Task: estimate the r2SCAN+rVV10 result for the CuRuSc2 (102) surface [P4/mmm].
Answer: surface energy 1.9 J/m²

Q: What does r²SCAN give for SrAuGa6 [P4/mmm]?
A: The density ρ is 7.24 g/cm³, the decomposition energy (negative if stable) is -7 meV atom⁻¹, the E$_{coh}$ is 3.17 eV atom⁻¹ and the density of states at the Fermi level is 0.29 per eV per atom.

Task: estimate the r²SCAN result for V5Sb4 [I4/m] (no spin).
Answer: incompressibility 87 GPa

Task: estimate the the study of doping limits (r2SCAN, against HSE06's band edges) result for Ta$_2$MgN$_4$ [#63].
Answer: depth of the n-type pinning level below the bottom of the conduction band -0.60 eV and Fermi-level limit for hole doping, measured upward from the top of the valence band 1.42 eV

Q: What does HSE give for kesterite ZnCu$_2$SiS$_4$ [#82]?
A: The calculated VBM–CBM gap is 3.0 eV.
Experiment gives ZnCu2SiS4 (wurtz-stannite, Pmn21) a band gap of 3.1 eV (indirect, E parallel to c, extrapolated to 0 K).

Q: What does r²SCAN give for Ga$_{15}$CuSi$_{16}$O$_{48}$ [#8]?
A: The V/N is 11 Å³ per atom.

Task: estimate the r²SCAN result for a Ga$_4$Ti$_3$Hf$_2$(010) slab [#63].
Answer: E$_{vac}$ − E$_F$ 3.9 eV

Q: What does RPBE give for an In$_4$NiLa(112) slab [#63]?
A: The RPBE ΔE$_{ads}$(*H) is -0.39 eV.